| crystal | space group | case | functional | result |
|---|---|---|---|---|
| Zn6AgSc | Cmmm, orthorhombic | ordered variant in Cmmm | PET-OMat-S (machine-learned potential) | polycrystalline shear modulus in the Voigt-Reuss-Hill approximation 21.50 GPa; E_Hill 58.61 GPa; highest Gamma-point phonon wavenumber of the calculated cell 245.7 1/cm; relative energy E_rel (reference: P4/mmm ordering) 41.30 meV/atom; isotropic Poisson ratio (VRH) 0.363; aggregate compressional wave velocity VP 3.812 km/s |
| ZnEu2H6 | P-3m1, trigonal | - | MACE-MPA-0 (machine-learned potential) | polycrystalline shear modulus in the Voigt-Reuss-Hill approximation 47.50 GPa; E_Hill 110.0 GPa; elastic stiffness coefficient c11 119.9 GPa; elastic stiffness coefficient c12 30.43 GPa; elastic stiffness coefficient c13 19.28 GPa; elastic stiffness coefficient c33 105.9 GPa |
| In4Gd | P21/m, monoclinic | - | MACE-MPA-0 (machine-learned potential) | polycrystalline shear modulus in the Voigt-Reuss-Hill approximation 19.12 GPa; E_Hill 50.07 GPa; isotropic Poisson ratio (VRH) 0.309; aggregate compressional wave velocity VP 2.958 km/s; vt (polycrystal) 1.554 km/s; Debye temperature from elastic constants 175.0 K |
| Sr6SiGeO2 | P4/mmm, tetragonal | - | r²SCAN | polycrystalline shear modulus in the Voigt-Reuss-Hill approximation 41.90 GPa; E_Hill 99.11 GPa; elastic stiffness coefficient c11 112.0 GPa; elastic stiffness coefficient c12 22.20 GPa; elastic stiffness coefficient c13 22.14 GPa; elastic stiffness coefficient c33 111.8 GPa |
| Al3LaMg4 | P4/mmm, tetragonal | lattice fixed to that of Mg4LaGa3 | PET-OMat-S (machine-learned potential) | polycrystalline shear modulus in the Voigt-Reuss-Hill approximation 33.75 GPa; E_Hill 85.24 GPa; elastic stiffness coefficient c11 98.06 GPa; elastic stiffness coefficient c12 37.90 GPa; elastic stiffness coefficient c13 42.10 GPa; elastic stiffness coefficient c33 98.90 GPa |
| AlCr2VB4 | Pmmm, orthorhombic | - | SevenNet-l3i5 (machine-learned potential) | polycrystalline shear modulus in the Voigt-Reuss-Hill approximation 127.5 GPa; E_Hill 326.4 GPa; isotropic Poisson ratio (VRH) 0.280; aggregate compressional wave velocity VP 8.902 km/s; vt (polycrystal) 4.920 km/s; Debye temperature from elastic constants 788.4 K |
| MnFe2Ni8 | C2/m | - | PET-OMat-S (machine-learned potential) | polycrystalline shear modulus in the Voigt-Reuss-Hill approximation 84.48 GPa; E_Hill 218.1 GPa; isotropic Poisson ratio (VRH) 0.291; aggregate compressional wave velocity VP 5.763 km/s; vt (polycrystal) 3.131 km/s; Debye temperature from elastic constants 465.6 K |
| AgW6Se8 | R-3, rhombohedral | - | SevenNet-l3i5 (machine-learned potential) | polycrystalline shear modulus in the Voigt-Reuss-Hill approximation 15.26 GPa; E_Hill 41.42 GPa; elastic stiffness coefficient c11 53.98 GPa; elastic stiffness coefficient c12 25.00 GPa; elastic stiffness coefficient c13 45.36 GPa; elastic stiffness coefficient c33 178.3 GPa |